DFT results

With PBEsol on HSE06 geometries, we obtain for the Mg_Zn–Vac_Zn pair in zinc oxide (ZnO) (charge +1, spin 3/2, about Cs symmetry, nucleus: Zn with 4 O at 1.94 to 2.01 Å, 3.97 Å from the atom with the most spin, mean of 2 alike) a CQ(⁶⁷Zn) of 11.5 MHz and a local spin population from Voronoi analysis of 0.017 electrons.